| formula | space group | system | experiment | functional | result |
|---|---|---|---|---|---|
| rock-salt CoO | Fm-3m | transition: Néel | Néel temperature = 290 K (rock salt) | r²SCAN+U fit to orders, Monte Carlo | antiferromagnetic ordering temperature T_N by total-energy mapping 283 K |
| YPtSb | F-43m, no. 216 | temperature: 300 | - | Boltzmann equation in PET-MAD, on a structure that the potential relaxed and DFT didn't | off-diagonal fraction κOD/κL at 300 K (phonon Boltzmann transport, MLFF) 1.14 %; Γ_4ph/Γ_total of heat-carrying modes (300 K, BTE, ML potential) 5.6 %; Λ50 at 300 K (phonon BTE, MLIP) 61.1 nm; lattice contribution to the a-axis thermal conductivity at 300 K (MLFF + BTE) 3.95 W/m-K; bb component of the lattice thermal conductivity tensor at 300 K (BTE with MLIP force constants) 3.95 W/m-K; MLIP-based BTE lattice thermal conductivity along c at 300 K 3.95 W/m-K |